First-principles data

AgCu2VSe4 (No. 111)
functional: r2SCAN meta-GGA
elastic constant C13: 15.88 GPa
elastic constant C33: 55.83 GPa
elastic constant C44: 10.88 GPa
Poisson's ratio (Hill average): 0.282
longitudinal speed of sound in a polycrystal: 3.229 km/s
transverse speed of sound in a polycrystal: 1.779 km/s

Hf2CrAg (No. 123)
functional: r2SCAN meta-GGA
elastic constant C13: 109.9 GPa
elastic constant C33: 151.4 GPa
elastic constant C44: 44.54 GPa
Poisson's ratio (Hill average): 0.365
longitudinal speed of sound in a polycrystal: 3.940 km/s
transverse speed of sound in a polycrystal: 1.818 km/s

BaRa2Ga3Si3H3 (R3)
functional: DFT (PBEsol)
elastic constant C13: 28.08 GPa
elastic constant C33: 68.84 GPa
elastic constant C44: 43.44 GPa
Poisson's ratio (Hill average): 0.194
longitudinal speed of sound in a polycrystal: 4.198 km/s
transverse speed of sound in a polycrystal: 2.588 km/s

NbRhNi2 (P4/mmm)
functional: r2SCAN meta-GGA
elastic constant C13: 174.7 GPa
elastic constant C33: 348.4 GPa
elastic constant C44: 142.9 GPa
Poisson's ratio (Hill average): 0.292
longitudinal speed of sound in a polycrystal: 6.286 km/s
transverse speed of sound in a polycrystal: 3.408 km/s

CuAl3P2S2 (No. 115)
functional: r2SCAN meta-GGA
elastic constant C13: 68.62 GPa
elastic constant C33: 122.8 GPa
elastic constant C44: 55.35 GPa
Poisson's ratio (Hill average): 0.290
longitudinal speed of sound in a polycrystal: 7.133 km/s
transverse speed of sound in a polycrystal: 3.878 km/s

SrCaMgH6 (No. 156)
functional: N12
elastic constant C13: 26.18 GPa
elastic constant C33: 100.4 GPa
elastic constant C44: 43.00 GPa
Poisson's ratio (Hill average): 0.171
longitudinal speed of sound in a polycrystal: 6.294 km/s
transverse speed of sound in a polycrystal: 3.966 km/s

Rb2RuF6 (No. 164)
functional: DFT (PBEsol)
elastic constant C13: 14.90 GPa
elastic constant C33: 34.49 GPa
elastic constant C44: 8.80 GPa
largest spin moment on one atom: 1.256 μB
Poisson's ratio (Hill average): 0.313
longitudinal speed of sound in a polycrystal: 2.997 km/s

Fe3Ni (No. 166)
functional: r2SCAN meta-GGA
elastic constant C13: 90.40 GPa
elastic constant C33: 363.2 GPa
elastic constant C44: 73.43 GPa
largest spin moment on one atom: 2.791 μB
Poisson's ratio (Hill average): 0.302
longitudinal speed of sound in a polycrystal: 6.070 km/s

LiNiO6I (No. 149)
functional: PBEsol+U
elastic constant C13: 16.51 GPa
elastic constant C33: 75.60 GPa
elastic constant C44: 10.87 GPa
Poisson's ratio (Hill average): 0.294

Rb2PtC6N6 (No. 162)
functional: r2SCAN meta-GGA
elastic constant C13: 13.69 GPa
elastic constant C33: 15.69 GPa
elastic constant C44: 8.75 GPa
Poisson's ratio (Hill average): 0.379
longitudinal speed of sound in a polycrystal: 2.867 km/s
transverse speed of sound in a polycrystal: 1.268 km/s

Li3SbO4 (I4/mmm)
functional: DFT (PBEsol)
elastic constant C13: 43.20 GPa
elastic constant C33: 89.26 GPa
elastic constant C44: 91.29 GPa
Poisson's ratio (Hill average): 0.151
longitudinal speed of sound in a polycrystal: 6.631 km/s
transverse speed of sound in a polycrystal: 4.251 km/s

In2WO6 (No. 121)
functional: DFT (PBEsol)
elastic constant C13: 111.1 GPa
elastic constant C33: 240.0 GPa
elastic constant C44: 44.02 GPa
Poisson's ratio (Hill average): 0.356
longitudinal speed of sound in a polycrystal: 5.380 km/s
transverse speed of sound in a polycrystal: 2.541 km/s

Sc2O (No. 164)
functional: r2SCAN meta-GGA
elastic constant C13: 64.25 GPa
elastic constant C33: 216.5 GPa
elastic constant C44: 35.97 GPa
Poisson's ratio (Hill average): 0.282
longitudinal speed of sound in a polycrystal: 7.104 km/s
transverse speed of sound in a polycrystal: 3.912 km/s

ordered Mg0.5Hg0.25Zn0.25Te (No. 160)
functional: DFT (PBEsol)
elastic constant C13: 27.40 GPa
elastic constant C33: 69.80 GPa
elastic constant C44: 11.58 GPa
Poisson's ratio (Hill average): 0.344
longitudinal speed of sound in a polycrystal: 3.337 km/s
transverse speed of sound in a polycrystal: 1.627 km/s

RbLiCoSe2 (No. 119), lattice fixed to that of RbLiCdSe2
functional: DFT (PBEsol)
elastic constant C13: 3.58 GPa
elastic constant C33: 23.25 GPa
elastic constant C44: 4.56 GPa
largest spin moment on one atom: 2.246 μB
Poisson's ratio (Hill average): 0.215
longitudinal speed of sound in a polycrystal: 2.586 km/s

TaPtNi2 (P4/mmm)
functional: r2SCAN meta-GGA
elastic constant C13: 215.0 GPa
elastic constant C33: 301.2 GPa
elastic constant C44: 129.2 GPa
Poisson's ratio (Hill average): 0.390
longitudinal speed of sound in a polycrystal: 4.662 km/s
transverse speed of sound in a polycrystal: 1.979 km/s

AgAlGeSe4 (No. 82)
functional: DFT-LDA
elastic constant C13: 38.27 GPa
elastic constant C33: 60.57 GPa
elastic constant C44: 28.74 GPa
Poisson's ratio (Hill average): 0.304
longitudinal speed of sound in a polycrystal: 3.695 km/s
transverse speed of sound in a polycrystal: 1.961 km/s

HfPdCu (No. 107)
functional: r2SCAN meta-GGA
elastic constant C13: 116.6 GPa
elastic constant C33: 299.9 GPa
elastic constant C44: 65.02 GPa
Poisson's ratio (Hill average): 0.330
longitudinal speed of sound in a polycrystal: 4.510 km/s
transverse speed of sound in a polycrystal: 2.271 km/s

FrKNaSb (No. 164)
functional: r2SCAN meta-GGA
elastic constant C13: 7.26 GPa
elastic constant C33: 10.76 GPa
elastic constant C44: 7.89 GPa
Poisson's ratio (Hill average): 0.227
longitudinal speed of sound in a polycrystal: 2.334 km/s
transverse speed of sound in a polycrystal: 1.387 km/s

Nb2Mn3Mo (No. 166)
functional: DFT (PBEsol)
elastic constant C13: 170.2 GPa
elastic constant C33: 337.1 GPa
elastic constant C44: 66.07 GPa
largest spin moment on one atom: 1.066 μB
Poisson's ratio (Hill average): 0.348
longitudinal speed of sound in a polycrystal: 6.015 km/s

AuCd2AlTe4 (I-42m)
functional: DFT (PBEsol)
elastic constant C13: 41.54 GPa
elastic constant C33: 61.82 GPa
elastic constant C44: 22.40 GPa
Poisson's ratio (Hill average): 0.346
longitudinal speed of sound in a polycrystal: 3.353 km/s
transverse speed of sound in a polycrystal: 1.627 km/s

Pb4CdS2Se3 (No. 166)
functional: DFT (PBEsol)
elastic constant C13: 46.74 GPa
elastic constant C33: 83.14 GPa
elastic constant C44: 34.55 GPa
Poisson's ratio (Hill average): 0.312
longitudinal speed of sound in a polycrystal: 3.440 km/s
transverse speed of sound in a polycrystal: 1.799 km/s

Ti2InSi (No. 123)
functional: r2SCAN meta-GGA
elastic constant C13: 73.33 GPa
elastic constant C33: 218.4 GPa
elastic constant C44: 76.55 GPa
Poisson's ratio (Hill average): 0.311
longitudinal speed of sound in a polycrystal: 5.644 km/s
transverse speed of sound in a polycrystal: 2.955 km/s

CaLaMg (No. 107)
functional: DFT (PBEsol)
elastic constant C13: 25.96 GPa
elastic constant C33: 33.55 GPa
elastic constant C44: 26.45 GPa
Poisson's ratio (Hill average): 0.284
longitudinal speed of sound in a polycrystal: 3.630 km/s
transverse speed of sound in a polycrystal: 1.992 km/s